Simulation summary

amorphous-phase InGaZnO<sub>4</sub>, In atom (neighbours O at 1.98, 2.08, 2.10 and 2.10 Å; nearest metal Ga at 3.16 Å; 2.65 Å from the defect) at an O vacancy (charge +1; the missing O was bonded to 2 In and 2 Ga; nearest metals In at 2.0 Å, Ga at 2.1 Å, Ga at 2.3 Å, In at 2.6 Å and Zn at 2.9 Å) by r²SCAN (remark: a learned potential made the glass; it may ionize in a larger cell; this form is never the stable one in HSE06) -> s-orbital spin population in the atom's PAW sphere 0.006 electrons, p-orbital spin population in the atom's PAW sphere 0.002 electrons, atomic d spin population ρ<sub>d</sub> within the PAW radius 0.001 electrons
amorphous indium gallium zinc oxide with an atomic ratio of In:Ga:Zn = 1:4:1, O atom (neighbours Ga at 1.99 Å (which has 4 O), In at 2.10 Å (5 O), In at 2.19 Å (6 O), In at 2.23 Å (6 O); 2.78 Å from the defect) at an O vacancy (charge +1; the missing O was bonded to 2 Ga; nearest metals Ga at 1.9 Å, Ga at 2.4 Å, Zn at 2.7 Å, Ga at 2.9 Å and Zn at 3.0 Å) by HSE06 on r²SCAN geometries (remark: a learned potential made the glass; this form is never the stable one in HSE06) -> s-orbital spin population in the atom's PAW sphere 0.010 electrons, p-orbital spin population in the atom's PAW sphere 0.048 electrons